Calculated properties

an O vacancy near the interface of amorphous ZrO2 on amorphous SiO2, 2.0 Å into the amorphous ZrO2 from interface 2, at a site bonded to 3 Zr, Fermi level at the VBM of amorphous ZrO2, against O2 molecules by DFT-HSE06 (remark: one site in one model; not converged with the cell's size; not checked against measurements) → formation energy (charge +1) 1.20 eV
a-Ga-Zn-O (Ga:Zn = 1:1) containing an O_i defect, mean over sites, Fermi level at the conduction band minimum, against ½O$_{2}$ by DFT-r2SCAN (remark: a learned potential made the glass; not checked against measurements, and a related check on crystals missed) → formation energy (charge 0) 0.83 eV, formation energy (charge -2) -1.58 eV
interstitial O atom close to the interface of amorphous HfO$_{2}$ with single-layer WSe$_{2}$, 0.2 Å into the monolayer WSe2 from interface 1, bonded to 1 Hf + 1 Se at charge 0, bonded to 3 Hf at charge -2, Fermi level at the VBM of monolayer WSe2, against O2 molecules by HISS (remark: one site in one model; the defect moves or rebonds away from this site; its depth differs with its charge; not checked against measurements) → formation energy (charge -2) -0.73 eV
surface-bound CH$_{2}$CC on aluminum-terminated Ni$_{2}$Al$_{3}$(10-11) by optB88-vdW//rev-vdW-DF2 (remark: the same calculation in rev-vdW-DF2 missed its lab check) → formation energy (against CH4(g) and H2(g)) 3.32 eV
an O vacancy near the interface of amorphous La2O3 on amorphous HfO2, 5.2 Å into the amorphous HfO2 from interface 2, at a site bonded to 3 Hf, Fermi level at the VBM of amorphous La2O3, against O2 molecules by DFT-HSE06 (remark: one site in one model; includes a wider rearrangement of the stack; not converged with the cell's size; a lower structure may be missing; not checked against measurements) → formation energy (charge +2) -1.04 eV
near-interface Si vacancy in Si$_{2}$N$_{2}$O/Si(001), in Si, d = 2.3 Å from interface 1, site CN = 4 (Si), E$_{F}$ − E$_{V}$(Si) = 0, referenced to Si by DFT-r2SCAN (remark: one site in one model; a nearby site is lower; a lower state of another sort isn't counted; not converged with the cell's size; not checked against measurements) → formation energy (charge -2) 5.17 eV
O adatom on Ir(111) already carrying 3.9 CO species/nm², 1.03 nm² surface supercell by optB88-vdW//rev-vdW-DF2 (remark: the same calculation in rev-vdW-DF2 missed its lab check on clean surfaces) → formation energy (against H2O(g) and H2(g)) 0.41 eV, change in adsorption energy from the clean surface (positive if weaker) 0.01 eV
CHOH/Ru(0001) precovered with cod at a density of 1.3 nm⁻², 1.59 nm² cell, cod: 1,5-cyclooctadiene by RPBE//rev-vdW-DF2 (remark: the same calculation in rev-vdW-DF2 missed its lab check on clean surfaces; an adsorbed state may be short-lived) → formation energy (against CH4(g), H2O(g) and H2(g)) 2.15 eV
atomic Ni adsorbed on Si-terminated NiSi2(111) precovered with 10.4 Si per nm², 1.15 nm² cell by rev-vdW-DF2 (remark: this method missed its lab check on clean surfaces) → formation energy (against Ni(s)) -0.11 eV, change in adsorption energy from the clean surface (positive if weaker) 0.17 eV
N on O's site near the interface of amorphous Al2O3 on amorphous InGa3Zn2O8, 6.3 Å into the amorphous InGa3Zn2O8 from interface 1, at a site bonded to 1 Ga + 2 In + 1 Zn, Fermi level at the VBM of amorphous InGa3Zn2O8, against N2 molecules and O2 molecules by DFT-HSE06 (remark: one site in one model; not checked against measurements) → formation energy (charge 0) 4.81 eV, formation energy (charge -1) 6.80 eV
O atom on hexafluoroacetylacetonate-precovered Rh(111), 1.3 hfac per nm², 1.57 nm² cell, hfac: hexafluoroacetylacetonate by RPBE//rev-vdW-DF2 (remark: the same calculation in rev-vdW-DF2 missed its lab check on clean surfaces) → formation energy (against H2O(g) and H2(g)) 0.71 eV
interstitial O near the interface of amorphous Al2O3 on amorphous In3GaZn2O8, 2.3 Å into the amorphous Al2O3 from interface 1, bonded to 2 O at charge +2, bonded to 1 Al + 1 In + 1 Zn at charge -2, Fermi level at the VBM of amorphous In3GaZn2O8, against O2 molecules by DFT-HSE06 (remark: one site in one model; its depth differs with its charge; not checked against measurements) → formation energy (charge +1) 0.43 eV, formation energy (charge -1) 3.43 eV, formation energy (charge -2) 5.28 eV
CHCHCH adsorbed on Al-terminated NiAl(100) by optB88-vdW//rev-vdW-DF2 (remark: the same calculation in rev-vdW-DF2 missed its lab check) → formation energy (against CH4(g) and H2(g)) 1.60 eV
cubic Al1 Sc1 (space group Pm-3m, cubic), neutral vacant Sc site by DFT-r2SCAN (remark: not checked against measurements) → formation energy (against bulk Sc) 1.25 eV
CH$_{3}$NC(CH$_{2}$)NCH$_{2}$ adsorbate on Al/Cu-terminated η2-CuAl(001) slab (axes b < c < a) by r2SCAN+rVV10//rev-vdW-DF2 (remark: the same calculation in rev-vdW-DF2 missed its lab check) → formation energy (against CH4(g), NH3(g) and H2(g)) 4.14 eV
near-interface Si vacancy in Si$_{4}$O$_{5}$N$_{2}$/Si(001), in Si, d = 3.4 Å from interface 1, site CN = 4 (Si), E$_{F}$ − E$_{V}$(Si) = 0, referenced to Si by HISS (remark: one site in one model; a nearby site is lower; a lower state of another sort isn't counted; not converged with the cell's size; not checked against measurements) → formation energy (charge -2) 7.21 eV
interstitial H atom in the vicinity of the a-ZrO$_{2}$/a-Al$_{2}$O$_{3}$ interface, amorphous Al$_{2}$O$_{3}$ layer, 0.3 Å away from interface 2, bonded to 1 oxygen when the charge is +1 and to 2 zirconium when it is -1, Fermi level at the top of the valence band of amorphous ZrO$_{2}$, with respect to H$_{2}$ molecules by DFT-r2SCAN (remark: one site in one model; its depth differs with its charge; not checked against measurements) → formation energy (charge +1) -2.23 eV
OH adsorbed on Mo(321) with an Br precoverage of 7.2 nm⁻², 1.11 nm² surface supercell by RPBE//rev-vdW-DF2 (remark: the same calculation in rev-vdW-DF2 missed its lab check on clean surfaces) → formation energy (against H2O(g) and H2(g)) -0.53 eV, change in adsorption energy from the clean surface (positive if weaker) 0.92 eV
SiH$_{3}$ on Si-terminated tetragonal WSi$_{2}$(112) at an initial Si adatom coverage of 7.2 × 10¹⁴ cm⁻², 1.24 nm² surface supercell by optB88-vdW//rev-vdW-DF2 (remark: the same calculation in rev-vdW-DF2 missed its lab check on clean surfaces; the surface itself rearranges) → formation energy (against SiH4(g) and H2(g)) -0.68 eV
Rh(CO) adsorbed on Al/Rh-terminated RhAl(110) precovered with 5.9 Al(CH3) per nm², 1.01 nm² cell by r2SCAN+rVV10//rev-vdW-DF2 (remark: the same calculation in rev-vdW-DF2 missed its lab check on clean surfaces) → formation energy (against Rh(s), CH4(g), H2O(g) and H2(g)) -0.10 eV, change in adsorption energy from the clean surface (positive if weaker) -2.02 eV
O-vacancy defect near the SiO$_{2}$/Si$_{0.5}$Ge$_{0.5}$(001) interface, Si$_{0.5}$Ge$_{0.5}$ strain-free, in a-SiO$_{2}$, 0.0 Å from interface 1, site bonded to 2 Si, E$_{F}$ at the Si$_{0.5}$Ge$_{0.5}$ VBM, referenced to molecular O$_{2}$ by HISS (remark: one site in one model; not checked against measurements) → formation energy (charge 0) 4.91 eV, formation energy (charge -1) 8.70 eV, formation energy (charge -2) 10.26 eV
H interstitial in the interfacial region of amorphous SiO$_{2}$ on the (-201) surface of β-Ga$_{2}$O$_{3}$, 5.9 Å into the amorphous SiO2 from interface 2, bonded to 1 O at charge +1, bonded to 1 Si at charge -1, Fermi level at the VBM of β-Ga2O3, against H2 molecules by DFT-r2SCAN (remark: one site in one model; includes a wider rearrangement of the stack; not converged with the cell's size; not checked against measurements) → formation energy (charge -1) 3.07 eV
a-In-Zn-O (In:Zn = 1:1) containing an F_i defect, site where it relaxes to a fluoride ion in the -1 charge state, F coordinated to Zn (2.06 Å) and In (2.12 Å), Fermi level at the CBM, relative to ½F$_{2}$ by HSE06 (relaxed in HSE06) (remark: a learned potential made the glass; not checked against measurements; one site in one model; includes a lasting rearrangement of the glass) → formation energy (charge -1) -3.44 eV
V_Si near the interface of a pseudomorphic Ge film on Si(001), 3.4 Å into the Si from interface 1, at a site bonded to 4 Si, Fermi level at the VBM of Ge, against Si by HISS (remark: one site in one model; not checked against measurements) → formation energy (charge 0) 4.78 eV, formation energy (charge -2) 4.80 eV